DFT results

Calculations on the a fault with a vector of about [0.43 -0.36 0.5], which began as the Al-rich antiphase boundary on (2 1 0) with displacement vector 1/2[1 -1 1] in CsCl-type IrAl with PBEsol (remark: not checked against measurements; it slid to another displacement vector as it relaxed) yield an antiphase boundary energy (at the chemical potential of elemental Al) of 0.673 J/m².
Calculations on the fault with a displacement of approximately [0.61 -0.59 0.55] that started as the 1/2[1 -1 1] antiphase boundary on the (2 3 1) plane of CsCl-type RuAl with RPBE (remark: not checked against measurements; it slid to another displacement vector as it relaxed) yield an antiphase boundary energy of 0.789 J/m².
Calculations on the a fault with a vector of about [0.56 -0.63 0.5], which began as the Al-rich antiphase boundary on (2 1 0) with displacement vector 1/2[1 -1 1] in CsCl-type NiAl with r2SCAN (remark: not checked against measurements; it slid to another displacement vector as it relaxed) yield an antiphase boundary energy (at the chemical potential of elemental Al) of 0.430 J/m².